Simulation summary

[HSE06] Zn2VO4 (space group Imma): size of the largest magnetic moment inside any vanadium atomic sphere = 0.79 μB
[HSE06] Ag2CoMnCl6 (space group R3): size of the largest magnetic moment inside any manganese atomic sphere = 4.49 μB, size of the largest magnetic moment inside any cobalt atomic sphere = 2.68 μB
[HSE06] Ba2V2O5 (space group P4/mmm): size of the largest magnetic moment inside any vanadium atomic sphere = 1.47 μB
[HSE06] Sr4Mo3O10 (space group Immm): size of the largest magnetic moment inside any molybdenum atomic sphere = 0.99 μB
[HSE06] Na5MnO4 (space group Pmn21): size of the largest magnetic moment inside any manganese atomic sphere = 3.17 μB
[HSE06] Li4BiMnO6 (space group C2): size of the largest magnetic moment inside any manganese atomic sphere = 3.32 μB
[HSE06] CeVCl6 (space group C2/m): size of the largest magnetic moment inside any vanadium atomic sphere = 1.75 μB, size of the largest magnetic moment inside any cerium atomic sphere = 0.98 μB
[HSE06] HfNbO4 (space group P21/c): size of the largest magnetic moment inside any niobium atomic sphere = 0.48 μB
[HSE06] Li4LaCu3F12 (space group Im-3): size of the largest magnetic moment inside any copper atomic sphere = 0.57 μB
[HSE06] CaAgPdF6 (space group C2/c): size of the largest magnetic moment inside any palladium atomic sphere = 0.62 μB, size of the largest magnetic moment inside any fluorine atomic sphere = 0.11 μB
[HSE06] TlTi2Cl8 (space group P-1): size of the largest magnetic moment inside any titanium atomic sphere = 0.73 μB
[HSE06] Rb3TaF7 (space group Cm): size of the largest magnetic moment inside any tantalum atomic sphere = 0.42 μB